Relaxed structures from a DFT study of As on Ga's site near the interface of Al2O3 on In0.5Ga0.5As(110)

They can include metastable forms and reference structures, such as a clean host or a free molecule. Learned potentials proposed many of the starting structures, and made any amorphous part.

A periodic cell (Al60As55Ga29H4In24O90, charge -2), relaxed in r2SCAN:
262
Lattice="11.849 0 0 0 12.4576 0 0.4713 -0.3127 30.4117" pbc="T T T"
As 1.855 4.371 0.11
As 1.7 8.433 0.135
As 7.333 8.492 0.136
Ga 9.319 2.442 0.412
As 7.554 4.306 0.402
As 1.917 0.337 0.515
Ga 3.21 6.447 0.494
Ga 8.726 6.545 0.471
As 7.915 0.093 0.611
Ga 3.321 2.52 0.616
Ga 8.946 10.259 0.581
Ga 2.807 10.475 0.773
H 8.829 0.316 1.799
As 10.461 6.291 2.202
In 0.358 4.274 2.267
In 0.253 8.357 2.32
In 6.066 8.424 2.418
In 6.094 0.086 2.511
In 0.165 0.185 2.5
As 10.511 10.443 2.51
As 10.483 2.306 2.625
In 6.131 4.396 2.576
As 4.463 6.387 2.643
As 4.462 10.502 2.586
As 4.633 2.254 2.659
As 7.656 8.488 4.539
As 1.759 0.114 4.613
As 7.719 0.129 4.609
Ga 3.121 2.212 4.641
As 1.749 4.294 4.556
As 9.199 6.389 4.58
As 1.714 8.382 4.563
Ga 3.087 10.468 4.644
Ga 9.111 10.511 4.576
Ga 9.137 2.204 4.672
As 7.74 4.293 4.657
Ga 3.135 6.354 4.678
In 0.184 0.082 6.699
In 6.117 0.09 6.688
As 4.51 2.174 6.721
In 0.203 4.222 6.683
In 6.117 4.261 6.739
As 4.506 6.324 6.736
In 0.171 8.376 6.684
In 6.124 8.387 6.68
As 4.508 10.464 6.681
As 10.428 10.461 6.684
As 10.439 2.159 6.771
As 10.465 6.284 6.907
Ga 3.151 10.447 8.748
As 1.78 0.065 8.783
As 7.691 0.066 8.799
Ga 3.154 2.141 8.815
Ga 9.071 2.135 8.828
As 1.783 4.209 8.784
As 7.705 4.208 8.835
Ga 3.135 6.297 8.787
As 1.776 8.38 8.763
As 7.721 8.357 8.775
Ga 9.064 10.452 8.754
Ga 9.085 6.278 8.92
As 4.513 6.257 10.833
In 6.112 8.327 10.847
As 4.537 10.416 10.784
As 10.406 10.425 10.832
In 0.178 0.041 10.863
In 6.104 0.052 10.893
As 4.494 2.107 10.916
As 10.418 2.118 10.906
In 0.194 4.175 10.881
In 6.103 4.176 10.91
In 0.179 8.355 10.852
As 10.446 6.258 10.978
Ga 3.209 10.393 12.846
As 1.799 -0.023 12.929
Ga 3.156 6.241 12.884
As 1.807 8.331 12.906
Ga 8.969 10.413 12.858
As 7.644 0.051 13.005
Ga 3.162 2.063 13.025
Ga 9.031 2.096 12.973
As 1.813 4.153 12.955
As 7.657 4.178 13.027
Ga 9.057 6.241 13.024
As 7.662 8.292 12.96
As 4.631 10.442 14.846
In 11.891 -0.079 14.874
As 10.303 10.326 14.88
As 10.484 2.079 14.976
In 12.07 4.129 15.032
As 4.413 6.213 14.997
As 10.493 6.227 15.046
In 6.048 8.263 15.049
In 12.014 8.384 14.96
In 6.03 4.129 15.123
As 4.486 2.035 15.169
In 6.286 0.039 15.302
Ga 2.635 6.458 16.714
Ga 3.115 10.367 16.735
As 1.645 -0.09 16.919
Ga 2.825 2.027 17.041
As 7.935 3.88 16.965
Ga 9.054 6.06 17.033
Ga 8.945 10.282 16.954
As 7.593 8.103 17.181
As 1.473 8.54 17.159
Ga 9.585 1.793 17.289
As 1.511 4.253 17.311
As 7.829 -0.002 17.452
H 4.117 10.547 17.951
H 7.153 4.035 18.247
O 10.307 9.957 18.346
O 3.587 6.595 18.355
O 10.785 2.779 18.451
O 9.997 5.508 18.842
O 3.403 1.421 18.896
O 10.479 0.435 19.053
Al 11.362 4.392 19.067
O 5.023 4.037 19.154
Al 2.1 0.099 19.297
Al 10.98 11.301 19.276
Al 3.835 5.25 19.439
O 5.188 8.959 19.519
Al 3.854 7.817 19.598
Al 7.034 8.396 19.66
O 8.738 7.589 19.812
Al 9.717 9.049 19.774
O 0.807 11.145 19.756
O 8.043 9.817 19.851
Al 11.142 1.779 19.988
Al 4.06 2.633 19.997
O 6.288 11.549 20.058
O 1.099 1.346 20.24
O 2.797 4.039 20.214
Al 9.004 5.968 20.242
O 3.221 11.222 20.232
Al 4.895 10.56 20.259
O 5.935 2.221 20.374
Al 6.259 3.939 20.445
O 0.749 5.695 20.393
O 2.294 8.352 20.365
O 4.536 6.488 20.543
O 7.368 5.308 20.551
Al 1.895 10.098 20.624
O 11.026 3.574 20.711
O 11.215 8.457 20.713
Al 6.311 0.62 20.837
O 10.082 10.718 20.826
Al 0.784 7.378 20.918
Al 8.129 11.153 20.932
O 8.037 0.473 21.192
O 6.739 7.879 21.44
Al 1.677 4.585 21.469
Al 5.929 6.273 21.646
O 10.58 1.169 21.717
O 3.583 2.11 21.684
Al 1.886 1.752 21.764
O 9.866 5.889 21.825
O 5.42 4.47 21.913
Al 11.137 9.898 22.047
O 5.048 10.025 21.993
O 5.148 0.293 22.068
Al 10.291 4.166 22.213
O 1.102 9.851 22.178
Al 8.908 1.396 22.363
O 1.195 3.169 22.495
O 8.848 3.174 22.619
Al 6.523 9.214 22.607
O 7.754 10.526 22.574
O 2.626 5.41 22.698
O 0.553 7.044 22.71
O 1.384 0.445 22.824
Al 11.475 0.377 23.014
Al 4.875 1.884 23.017
Al 10.613 7.135 22.965
Al 4.695 11.406 23.084
O 5.169 6.515 23.207
O 10.318 8.848 23.219
O 6.618 2.031 23.346
Al 4.307 4.935 23.37
O 11.026 11.214 23.363
O 3.07 11.015 23.616
O 11.216 4.321 23.677
Al 1.929 9.682 23.783
O 8.916 0.461 23.903
Al 1.935 6.58 23.905
O 2.858 8.164 23.878
Al 7.601 3.285 24.031
O 4.305 3.317 24.102
O 6.121 8.624 24.207
O 6.02 11.429 24.232
Al 2.389 0.215 24.338
O 4.165 0.738 24.314
O 11.25 1.539 24.325
Al 0.585 2.911 24.271
Al 7.792 11.507 24.272
Al 4.478 7.575 24.415
O 10.068 6.59 24.529
O 6.867 4.669 24.673
Al 10.662 10.031 24.662
O 2.043 1.981 24.875
O 3.54 5.926 24.901
O 0.552 9.441 24.889
O 8.864 10.29 25.056
Al 9.747 1.39 25.228
Al 11.219 5.224 25.214
O 8.744 2.839 25.359
O 0.872 6.283 25.36
Al 5.482 0.11 25.542
Al 3.616 2.524 25.537
O 1.777 11.832 25.691
O 12.084 3.717 25.83
Al 6.495 8.336 25.908
O 7.276 0.048 25.985
Al 9.213 6.915 26.037
O 7.463 6.859 26.108
O 4.81 7.949 26.158
Al 6.744 5.175 26.317
O 4.858 1.59 26.527
O 4.594 11.277 26.468
Al 3.684 5.406 26.603
O 10.836 10.4 26.551
O 2.901 3.786 26.693
O 10.15 5.576 26.662
O 2.536 9.473 26.749
Al 0.749 9.733 26.684
Al 8.817 10.002 26.815
O 7.003 9.668 26.936
Al 2.834 11.27 26.943
O 9.92 1.327 26.967
O 5.257 5.217 27.113
Al 1.127 6.652 27.112
O 9.42 8.31 27.103
Al 8.782 2.899 27.179
Al 1.233 3.529 27.286
O 2.837 6.757 27.437
O 7.544 4.153 27.527
O 12.092 8.108 27.502
Al 3.679 8.362 27.485
Al 7.703 0.155 27.716
Al 5.618 10.519 27.736
O 0.63 5.145 27.942
O 8.942 11.357 27.945
O 0.986 11.027 27.991
O 3.076 0.208 28.095
O 0.815 2.016 28.103
Al 4.713 0.943 28.199
O 7.711 1.834 28.205
O 10.187 3.474 28.186
Al 10.726 5.114 28.257
Al 10.842 11.14 28.266
O 6.067 12.122 28.404
Al 10.884 1.797 28.515
Al 10.595 8.143 28.485
O 4.601 9.395 28.535
Al 1.306 0.258 28.723
Al 6.695 3.166 28.889
O 11.32 0.159 29.036
O 10.346 6.536 29.206
O 5.152 2.273 29.291
O 10.549 9.69 29.315
H 4.824 6.185 29.828

A periodic cell (Al60As55Ga29H4In24O90, charge +1, net moment 1 μB), relaxed in r2SCAN:
262
Lattice="11.849 0 0 0 12.4576 0 0.4713 -0.3127 30.4117" pbc="T T T"
As 1.722 4.12 0.078
As 1.589 8.224 0.193
As 7.302 8.322 0.194
As 1.621 12.441 0.304
As 7.824 4.165 0.428
Ga 3.106 6.22 0.485
Ga 8.815 6.5 0.637
Ga 9.074 1.904 0.654
Ga 8.927 10.053 0.726
Ga 2.78 2.083 0.848
Ga 2.7 10.296 0.825
As 7.707 12.3 0.794
H 8.497 12.307 2.088
In 0.266 4.098 2.265
In 6.082 4.214 2.435
As 10.457 6.182 2.482
In 0.266 8.263 2.467
In 0.148 12.336 2.489
As 10.481 2.02 2.639
As 4.456 2.128 2.63
As 4.438 6.224 2.581
In 6.118 8.269 2.577
As 4.368 10.247 2.61
As 10.401 10.241 2.667
In 5.805 12.385 2.682
As 7.607 3.959 4.612
As 1.67 4.08 4.563
As 9.842 4.995 4.609
As 7.764 8.031 4.574
As 1.751 8.18 4.62
Ga 8.862 10.186 4.648
As 1.703 12.372 4.626
Ga 8.952 1.866 4.654
Ga 3.044 2.025 4.688
Ga 3.124 6.094 4.651
Ga 3.053 10.293 4.704
As 7.549 12.301 4.666
In 6.092 8.222 6.545
In 11.922 8.224 6.615
As 10.342 1.945 6.736
In 0.153 3.999 6.727
As 4.453 6.15 6.726
As 4.429 10.252 6.75
As 10.307 10.275 6.68
In 11.938 12.327 6.691
As 4.426 1.982 6.753
In 6.025 4.073 6.762
As 10.368 6.091 6.782
In 6.001 12.344 6.773
As 1.65 8.146 8.73
As 7.583 8.173 8.745
Ga 3.048 1.924 8.821
Ga 8.994 1.907 8.825
As 1.704 3.997 8.83
As 7.626 3.982 8.832
Ga 3.051 6.09 8.757
Ga 8.912 6.097 8.826
Ga 3.031 10.22 8.781
Ga 8.984 10.224 8.763
As 1.678 12.308 8.788
As 7.618 12.305 8.838
As 4.427 6.048 10.809
In 6.012 8.127 10.836
In 11.926 8.139 10.821
As 4.419 10.198 10.841
As 10.323 10.221 10.836
As 4.396 1.897 10.906
As 10.322 1.897 10.946
In 5.999 3.959 10.89
In 11.924 3.974 10.896
As 10.324 6.055 10.879
In 5.99 12.294 10.892
In 11.945 12.29 10.876
Ga 8.873 10.223 12.832
Ga 3.093 6.023 12.862
Ga 8.92 6.014 12.931
As 1.72 8.095 12.865
As 7.576 8.102 12.945
Ga 3.102 10.166 12.915
As 1.74 12.24 12.941
Ga 3.065 1.891 12.997
Ga 8.92 1.879 13.019
As 1.706 3.963 12.967
As 7.547 3.953 13.022
As 7.514 12.288 13.028
In 11.824 8.078 14.8
As 10.278 10.154 14.799
In 11.892 12.192 14.912
As 4.369 6.029 14.978
As 10.318 5.96 14.967
As 4.423 10.134 15.031
As 4.401 1.902 15.149
As 10.435 1.862 15.052
In 12.011 3.962 15.08
In 6.017 8.059 15.06
In 6.004 3.951 15.167
In 6.004 12.256 15.229
Ga 2.581 6.325 16.655
Ga 2.71 9.918 16.788
Ga 8.988 10.051 16.869
Ga 2.801 1.962 17.034
As 1.652 12.215 16.992
As 7.934 3.703 17.069
Ga 9.03 5.916 17.072
As 1.053 8.15 17.089
As 7.913 12.275 17.096
As 7.586 7.951 17.204
As 1.507 4.166 17.329
Ga 9.714 1.783 17.434
O 3.573 6.689 18.246
H 3.479 9.507 18.206
O 10.381 10.033 18.264
H 7.196 3.808 18.388
O 10.886 2.894 18.509
O 3.422 1.496 18.908
O 9.986 5.571 18.878
O 10.465 0.568 18.983
O 4.996 4.151 19.116
Al 11.397 4.522 19.169
Al 11.028 11.412 19.159
Al 2.144 0.181 19.329
Al 3.838 5.409 19.402
Al 3.881 8.037 19.369
Al 7.086 8.519 19.631
O 5.287 9.145 19.557
O 8.094 9.962 19.646
Al 9.791 9.174 19.723
O 0.808 11.246 19.787
O 8.813 7.741 19.886
Al 11.205 1.891 20.004
Al 4.035 2.775 19.977
O 6.314 11.697 19.986
O 2.809 4.189 20.223
O 3.258 11.308 20.193
O 1.135 1.416 20.284
Al 9.014 6.101 20.269
O 2.302 8.411 20.295
Al 4.94 10.698 20.343
O 5.957 2.379 20.415
Al 6.26 4.102 20.374
O 0.696 5.737 20.391
O 4.567 6.685 20.418
O 7.363 5.47 20.513
Al 1.931 10.145 20.532
O 11.326 8.617 20.651
O 10.109 10.826 20.736
Al 6.343 0.76 20.78
O 10.964 3.656 20.785
Al 8.16 11.266 20.764
Al 0.815 7.449 20.866
O 8.084 0.601 21.088
O 6.755 8.024 21.399
Al 1.686 4.679 21.499
Al 5.918 6.433 21.561
O 10.69 1.223 21.678
O 3.572 2.215 21.662
Al 1.887 1.849 21.815
O 5.423 4.614 21.864
O 9.844 5.995 21.882
Al 11.226 10.022 21.958
O 5.25 0.457 22.066
O 5.027 10.256 22.096
Al 9.037 1.471 22.238
O 1.236 10.02 22.152
Al 10.22 4.268 22.273
O 7.789 10.562 22.382
O 1.168 3.267 22.531
O 8.761 3.2 22.616
Al 6.496 9.318 22.557
O 2.648 5.512 22.709
O 0.593 7.127 22.686
O 1.444 0.556 22.966
Al 4.834 2.026 22.997
Al 10.657 7.216 23.004
Al 11.497 0.477 23.064
O 5.198 6.683 23.143
O 10.448 8.945 23.152
Al 4.774 11.658 23.245
Al 4.351 5.102 23.331
O 11.064 11.298 23.289
O 8.963 0.494 23.71
O 11.155 4.449 23.742
Al 1.988 9.72 23.723
O 2.909 8.239 23.832
O 6.466 2.013 23.877
Al 1.983 6.682 23.913
O 4.296 3.48 24.032
Al 7.977 11.448 23.958
Al 7.602 3.352 24.119
O 3.238 10.941 24.141
O 4.106 0.787 24.152
O 6.16 8.803 24.184
O 6.275 11.74 24.184
Al 0.491 3.06 24.321
O 11.201 1.623 24.364
Al 4.547 7.717 24.4
Al 2.366 0.628 24.5
O 6.918 4.807 24.648
O 10.159 6.786 24.63
Al 10.732 10.088 24.587
O 3.63 6.084 24.907
O 0.711 9.731 24.907
O 8.877 10.316 24.946
O 2.087 2.302 24.961
Al 9.525 1.336 25.233
Al 6.01 0.705 25.286
O 8.834 2.974 25.349
Al 11.261 5.4 25.281
O 0.933 6.46 25.394
Al 3.716 2.868 25.58
O 12.117 3.902 25.882
Al 6.575 8.571 25.902
O 2.073 -0.144 26.045
O 7.739 0.512 25.953
Al 3.348 11.086 25.982
O 7.544 7.071 26.062
O 4.84 8.24 26.122
Al 9.294 7.095 26.16
O 5.03 1.866 26.335
Al 6.867 5.374 26.283
O 4.957 11.543 26.305
O 10.786 10.377 26.358
Al 3.801 5.676 26.644
O 3.009 4.055 26.744
O 10.212 5.705 26.766
O 2.536 9.768 26.822
Al 0.664 10.003 26.767
Al 9.002 10.158 26.782
O 10.107 1.475 26.88
O 7.153 9.885 26.922
O 5.393 5.501 27.082
Al 1.2 6.883 27.149
Al 9.005 3.115 27.154
Al 1.345 3.73 27.292
O 9.464 8.432 27.29
O 2.919 7.027 27.435
O 7.753 4.375 27.478
Al 3.757 8.627 27.513
O 12.159 8.337 27.585
Al 7.941 0.398 27.724
Al 5.777 10.799 27.696
Al 1.773 0.37 27.831
O 0.958 2.022 27.822
O 0.755 5.342 27.964
O 0.506 11.51 27.958
O 9.096 11.524 27.976
Al 4.974 1.275 28.087
O 6.301 -0.056 28.297
O 3.411 0.604 28.253
Al 11.1 1.908 28.251
O 8.051 2.052 28.258
O 10.42 3.562 28.323
Al 10.867 5.267 28.36
O 4.751 9.648 28.477
Al 10.675 8.305 28.631
Al 6.962 3.383 28.842
Al 10.737 11.528 28.798
O 5.438 2.642 29.02
O 10.498 6.658 29.36
O 10.704 0.758 29.51
O 10.591 9.862 29.499
H 4.644 5.947 29.747

A periodic cell (Al60As55Ga29H4In24O90, charge -2), relaxed in r2SCAN:
262
Lattice="11.849 0 0 0 12.4576 0 0.4713 -0.3127 30.4117" pbc="T T T"
As 1.869 8.188 0.023
As 1.844 3.928 0.055
As 7.42 7.984 0.22
As 1.587 12.306 0.322
Ga 3.201 6.042 0.447
As 7.673 3.967 0.567
Ga 8.995 1.823 0.708
Ga 8.897 9.872 0.686
Ga 2.793 10.239 0.804
As 7.699 12.145 0.805
Ga 2.781 1.907 0.864
As 10.949 5.834 1.009
Ga 8.593 6.151 1.427
In 0.268 7.923 2.116
H 8.544 12.114 2.062
In 0.291 3.92 2.266
In 5.947 8.145 2.363
In 5.927 3.929 2.519
In 0.125 12.14 2.511
As 10.482 1.862 2.648
As 4.397 6.038 2.608
As 10.444 9.968 2.593
As 4.341 1.888 2.726
As 4.34 10.176 2.679
In 5.859 12.258 2.743
As 8.829 6.053 3.909
As 1.574 8.012 4.51
As 7.484 8.072 4.527
As 1.601 3.963 4.601
As 7.56 3.981 4.581
Ga 3.028 6.008 4.635
Ga 8.995 10.072 4.633
Ga 9.011 1.908 4.668
Ga 2.953 10.094 4.717
As 1.653 12.215 4.675
As 7.634 12.235 4.688
Ga 2.961 1.889 4.769
In 11.853 4.055 6.718
As 4.381 6.004 6.726
In 6.042 8.031 6.739
In 11.856 7.958 6.652
As 4.421 10.123 6.737
As 10.334 10.124 6.714
In 11.888 12.232 6.723
As 4.431 1.889 6.779
As 10.342 1.887 6.766
In 6.053 3.99 6.762
As 10.164 6.005 6.752
In 5.999 12.233 6.751
As 1.664 8.1 8.722
Ga 3.034 1.883 8.834
Ga 8.961 1.873 8.824
As 1.655 3.94 8.789
Ga 3.021 6.018 8.784
As 7.643 8.062 8.828
Ga 3.046 10.161 8.799
Ga 8.956 10.165 8.763
As 1.678 12.249 8.796
As 7.598 12.249 8.84
As 7.642 3.969 8.863
Ga 9.11 6.019 8.905
As 4.431 6.02 10.821
In 11.944 8.116 10.822
As 10.317 10.189 10.837
As 4.39 1.878 10.924
As 10.319 1.873 10.933
In 6.012 3.932 10.905
In 11.946 3.937 10.905
In 6.021 8.098 10.871
As 4.433 10.178 10.866
In 5.996 12.278 10.915
In 11.943 12.26 10.886
As 10.363 6.025 11.024
Ga 8.876 10.235 12.847
Ga 3.093 6.038 12.867
As 1.731 8.122 12.883
Ga 3.087 1.883 13.03
Ga 8.948 1.881 13.021
As 1.737 3.963 12.975
As 7.549 3.951 13.048
Ga 8.924 6.012 13.016
As 7.578 8.104 12.987
Ga 3.131 10.186 12.954
As 1.742 12.243 12.959
As 7.522 12.302 13.045
In 11.809 8.134 14.803
As 10.254 10.197 14.835
In 11.876 12.229 14.919
As 10.46 1.923 15.027
As 10.333 5.999 15.028
As 4.357 6.061 14.986
In 12.024 3.994 15.069
In 6 8.102 15.091
As 4.487 10.231 15.058
As 4.439 1.898 15.169
In 5.989 3.987 15.186
In 6.181 -0.127 15.358
Ga 2.565 6.345 16.66
Ga 2.75 9.953 16.776
Ga 8.948 10.241 16.913
Ga 2.821 1.969 17.031
As 7.921 3.779 17.048
As 1.664 12.235 16.993
Ga 9.003 5.987 17.091
As 1.073 8.199 17.079
As 7.589 8.039 17.211
As 1.497 4.172 17.341
As 7.824 -0.068 17.431
Ga 9.62 1.736 17.36
O 3.564 6.709 18.25
H 3.481 9.52 18.218
O 10.383 10.046 18.272
H 7.198 3.83 18.382
O 10.79 2.891 18.493
O 3.426 1.512 18.922
O 9.973 5.596 18.889
O 10.51 0.553 18.999
O 4.989 4.175 19.118
Al 11.347 4.5 19.133
Al 11.037 11.408 19.18
Al 2.137 0.199 19.331
Al 3.828 5.43 19.404
Al 3.875 8.056 19.369
Al 7.086 8.529 19.639
O 5.281 9.155 19.579
Al 9.785 9.189 19.727
O 8.095 9.96 19.668
O 0.823 11.256 19.789
O 8.816 7.751 19.902
Al 11.181 1.895 19.977
Al 4.03 2.799 19.984
O 6.311 11.673 20.077
O 2.805 4.213 20.228
O 3.263 11.324 20.212
O 1.126 1.444 20.274
Al 9.021 6.117 20.293
O 2.307 8.426 20.307
O 5.947 2.409 20.422
Al 6.256 4.13 20.372
O 0.703 5.774 20.406
O 4.568 6.703 20.416
Al 4.93 10.693 20.383
O 7.363 5.492 20.527
Al 1.938 10.158 20.538
O 11.333 8.642 20.651
O 10.109 10.836 20.739
Al 8.134 11.301 20.735
Al 6.339 0.785 20.77
O 10.957 3.685 20.773
Al 0.813 7.472 20.889
O 8.075 0.639 21.104
O 6.756 8.044 21.412
Al 1.679 4.713 21.498
Al 5.914 6.459 21.567
O 10.679 1.274 21.679
O 3.56 2.247 21.666
Al 1.871 1.886 21.804
O 5.417 4.644 21.866
O 9.851 6.021 21.905
Al 11.228 10.038 21.956
O 5.244 0.5 22.063
O 5.021 10.265 22.134
Al 9.027 1.523 22.241
O 1.245 10.039 22.155
Al 10.241 4.294 22.284
O 7.793 10.593 22.369
O 1.156 3.302 22.524
O 8.762 3.251 22.63
Al 6.513 9.343 22.572
O 2.639 5.546 22.712
O 0.591 7.159 22.707
O 1.431 0.589 22.951
Al 4.834 2.065 22.996
Al 11.479 0.52 23.063
O 5.191 6.717 23.144
Al 10.659 7.231 23.054
O 10.459 8.967 23.166
Al 4.782 11.699 23.245
Al 4.339 5.139 23.334
O 11.06 11.335 23.256
O 8.972 0.56 23.719
Al 2.009 9.758 23.724
O 11.161 4.477 23.762
O 2.913 8.27 23.843
O 6.467 2.062 23.876
Al 1.975 6.712 23.934
Al 7.989 11.508 23.916
O 4.291 3.517 24.027
O 4.103 0.821 24.14
Al 7.604 3.402 24.143
O 3.252 10.985 24.14
O 6.194 8.814 24.197
O 6.293 11.795 24.165
Al 0.493 3.096 24.336
O 11.204 1.66 24.371
Al 4.553 7.749 24.416
Al 2.362 0.666 24.475
Al 10.741 10.147 24.571
O 6.903 4.846 24.68
O 10.147 6.792 24.666
O 2.092 2.336 24.935
O 3.624 6.112 24.899
O 0.721 9.8 24.883
O 8.892 10.397 24.9
Al 6.012 0.744 25.29
Al 9.524 1.401 25.263
Al 11.251 5.407 25.338
O 8.839 3.044 25.374
O 0.92 6.491 25.408
Al 3.702 2.914 25.576
O 12.136 3.92 25.9
Al 6.591 8.594 25.925
O 2.058 -0.1 26.022
O 7.743 0.584 25.955
Al 3.376 11.168 25.983
O 7.549 7.094 26.119
O 4.846 8.291 26.127
Al 9.308 7.083 26.226
O 5.011 1.908 26.316
Al 6.852 5.413 26.321
O 10.81 10.541 26.313
O 4.99 11.634 26.275
Al 3.771 5.715 26.641
O 2.996 4.089 26.742
Al 0.695 10.13 26.721
Al 9.009 10.27 26.715
O 10.203 5.661 26.808
O 2.568 9.86 26.811
O 10.129 1.555 26.899
O 7.167 9.956 26.884
O 5.362 5.555 27.078
O 9.491 8.568 27.139
Al 9.045 3.239 27.191
Al 1.173 6.953 27.171
Al 1.335 3.787 27.341
O 2.907 7.088 27.383
O 7.73 4.434 27.529
O 12.216 8.491 27.494
Al 3.746 8.686 27.53
Al 7.948 0.482 27.725
Al 5.806 10.867 27.665
Al 1.76 0.429 27.81
O 0.947 2.062 27.838
O 9.091 11.6 27.949
O 0.779 5.398 27.979
O 0.503 11.59 27.957
Al 4.956 1.314 28.066
O 3.408 0.595 28.224
O 6.308 0.008 28.286
Al 11.088 1.979 28.302
O 8.08 2.123 28.26
O 10.435 3.631 28.386
O 4.789 9.717 28.439
Al 10.706 8.484 28.474
Al 10.912 5.367 28.573
Al 10.723 11.601 28.793
Al 6.96 3.408 28.873
O 5.426 2.685 28.964
O 10.508 6.937 29.095
O 10.677 0.801 29.535
O 10.562 9.944 29.464
H 4.817 5.719 29.782
